DFT results

Q: What does optB88-vdW//rev-vdW-DF2 give for CH$_3$C(CH$_2$)OH* on Si-terminated CoSi$_2$(111) (remark: the same calculation in rev-vdW-DF2 missed its lab check on binding energies)?
A: The harmonic free energy of adsorption at 10 Pa (200 °C) is 0.42 eV, the harmonic free energy of adsorption at 10 Pa (300 °C) is 0.66 eV and the harmonic free energy of adsorption at 10 Pa (400 °C) is 0.91 eV.

Q: What does rev-vdW-DF2 give for MoOI3 adsorbed on Si-terminated hexagonal MoSi2(10-11) (remark: this method missed its lab check on binding energies; the surface itself rearranges)?
A: The harmonic free energy of adsorption at 10 Pa (200 °C) is -2.14 eV, the harmonic free energy of adsorption at 10 Pa (300 °C) is -1.83 eV and the harmonic free energy of adsorption at 10 Pa (400 °C) is -1.52 eV.

Q: What does rev-vdW-DF2 give for AlH3(N(CH3)3) adsorbed on W(110) (remark: this method missed its lab check on binding energies)?
A: The harmonic free energy of adsorption at 10 Pa (200 °C) is -2.46 eV, the harmonic free energy of adsorption at 10 Pa (300 °C) is -2.18 eV and the harmonic free energy of adsorption at 10 Pa (400 °C) is -1.91 eV.

Task: estimate the rev-vdW-DF2 result for TiCpCl3 adsorbed on Si-terminated C49-TiSi2(021) (axes a < c < b) (remark: this method missed its lab check on binding energies).
Answer: harmonic free energy of adsorption at 10 Pa (200 °C) 0.83 eV, harmonic free energy of adsorption at 10 Pa (300 °C) 1.09 eV and harmonic free energy of adsorption at 10 Pa (400 °C) 1.35 eV